Computed values

CoRh2W (Ama2)
functional: r2SCAN
density of states within about 0.2 eV of the Fermi level: 0.474 states/eV per atom
spin polarisation near the Fermi level: -17.27 %
largest spin moment on one atom: 1.298 μB

HfNbZr3, (010) film, thickness ≈ 14 Å, indices referred to the ordered cell, Ta substituted for the outermost Zr
functional: r2SCAN
density of states within about 0.2 eV of the Fermi level: 1.204 states/eV per atom

Ge2PtTi6(10-10) (P-62m), 12.4 Å thick
functional: r2SCAN+SOC
density of states within about 0.2 eV of the Fermi level: 1.191 states/eV per atom

CMo2Ta(11-20) (P6_3/mmc), 6.0 Å thick
functional: r2SCAN
remark: doubtful: the cells may differ in a second way, such as a distortion that only some of them made, so their differences needn't come from the stated change
density of states within about 0.2 eV of the Fermi level: 0.666 states/eV per atom

Co2NiPd6(001) (Fmmm), 11.4 Å thick
functional: HSE06
density of states within about 0.2 eV of the Fermi level: 0.295 states/eV per atom
spin polarisation near the Fermi level: -23.46 %

CuSnZr (P-6m2)
functional: HISS
density of states within about 0.2 eV of the Fermi level: 0.351 states/eV per atom

CN3Zr4 (P4/mmm)
functional: LDA
density of states within about 0.2 eV of the Fermi level: 0.304 states/eV per atom

Mo3Nb4V2(11-20) (P-3m1), 9.0 Å thick
functional: TM
remark: doubtful
density of states within about 0.2 eV of the Fermi level: 1.115 states/eV per atom

AlRh2Sc3(101) (P4/mmm), 12.3 Å thick
functional: PBEsol
remark: doubtful
density of states within about 0.2 eV of the Fermi level: 0.650 states/eV per atom

AgAl4Co2 (R-3m)
functional: MS0
density of states within about 0.2 eV of the Fermi level: 0.400 states/eV per atom
spin polarisation near the Fermi level: -25.50 %
largest spin moment on one atom: 0.985 μB

RhPt2Al3, (110) film, about 8 Å thick, with Ru for the outermost Al
functional: HSE06
density of states within about 0.2 eV of the Fermi level: 0.394 states/eV per atom
spin polarisation near the Fermi level: -10.08 %
largest spin moment on one atom: 2.185 μB

CaIn2Ir (Cmcm)
functional: HSE06
density of states within about 0.2 eV of the Fermi level: 0.371 states/eV per atom

AlBaCu2, (11-20) film, thickness ≈ 13 Å, indices referred to the ordered cell, La substituted for the outermost Ba
functional: r2SCAN
density of states within about 0.2 eV of the Fermi level: 0.662 states/eV per atom

InV2(100) (I4/mmm), 4.7 Å thick
functional: PBEsol
density of states within about 0.2 eV of the Fermi level: 0.925 states/eV per atom

Ca2PSb2Sc2(100) (I4/mmm), 4.8 Å thick
functional: HSE06
density of states within about 0.2 eV of the Fermi level: 0.514 states/eV per atom

Ru5W(10-10) (P-62m), 4.1 Å thick
functional: TM
density of states within about 0.2 eV of the Fermi level: 1.257 states/eV per atom